* Cl7 In2 Sn2 Tl1 [No. 12]: r2SCAN+rVV10 layer ionisation energy 5.94 eV, layer electron affinity 2.91 eV, layer thickness between outermost nuclei 3.45 Å, layer spacing in the crystal 4.40 Å, shortest contact between layers 3.08 Å